First-principles data

| Compound | System | Theory | Remark | Result |
|---|---|---|---|---|
| attack of the F⁻ ion on Si(SiH<sub>3</sub>)<sub>3</sub>–Cl (a cluster mimicking halogen-etched silicon) with Si–Cl bond cleavage under aqueous conditions | 1 further explicit water, etchant at 1 mol/L, associative path | LC-ωPBE-D3(BJ)/SMD//B3LYP-D4 | this method missed its lab check; no saddle was found, so a constrained structure stands in for it; with so few waters the separated reactants lie too high, so the etchant seems too reactive | activation free energy from the separated reactants to the first transition state (Si–F bond formation) at 25 °C 30.2 kJ/mol; ΔG(isolated reactants → transition state 2) for cleavage of the Si–Cl bond at 25 °C -11.4 kJ/mol |
| the aqueous oxidation of the Ge-Si bond of GeF3-SiH3 (a cluster model of SiGe) by H2O2 | 3 further explicit waters, etchant at 1 mol/L, multistep oxidation | r²SCAN-D4/SMD//B3LYP-D4 | this method missed its lab check; no saddle was found, so a constrained structure stands in for it | Gibbs energy of the first transition state relative to the separated reactants (Si-O forms, Ge-Si breaks and 2 H transfers, 25 °C) 28.3 kJ/mol |
| oxidation of the Ge–Si bond in the SiGe cluster model Ge(SiH<sub>3</sub>)<sub>2</sub>F-SiH<sub>3</sub> by HO<sub>2</sub>⁻ in water | 3 further explicit waters, etchant at 1 mol/L, multistep oxidation | PBE0-D3(BJ)/SMD//B3LYP-D4 | this method missed its lab check; no saddle was found, so a constrained structure stands in for it | activation free energy from the separated reactants to the first transition state (Si–O bond formation) at 25 °C 26.9 kJ/mol |
| aqueous cleavage of the Si-O bond of Si-OH at a corner of the cube Si8O12, whose other corners bear H (a cluster model of SiO2) by HF2⁻ | 3 further explicit waters, etchant at 1 mol/L, associative path | ωB97M-V/C-PCM//B3LYP-D4 | this method missed its lab check; in ωB97M-V/SMD it lies below a neighboring minimum, so is no barrier from that side | first transition-state free energy with respect to infinitely separated reactants (silicon–fluorine bond formation and hydrogen transfer, 25 °C) 7.7 kJ/mol |